compound	system	method	remark	impurity segregation energy at the most favourable site with respect to a substitutional lattice site in bulk MoSi₂ (negative = exothermic) [eV]
P substitution for Si at the (112)[11̄0] symmetric tilt GB in C11b-type MoSi₂	one segregated atom for every 0.82 nm² of boundary	PBEsol	not checked against measurements; the solute relaxes over 1 Å off that site	-0.72